ordered CdS0.25Te0.75 in Amm2 was studied in r2SCAN meta-GGA, where its computed maximum gap around the Fermi energy equals 0.681 eV and its computed ε(lowest unoccupied) − ε(highest occupied) equals 0.681 eV. Within MS0, a tantalum dopant on a vanadium site in VNbO5 in P2_1/m (Ta doping level: 25%) is found to have a computed maximum gap around the Fermi energy of 2.259 eV and a computed ε(lowest unoccupied) − ε(highest occupied) of 2.259 eV.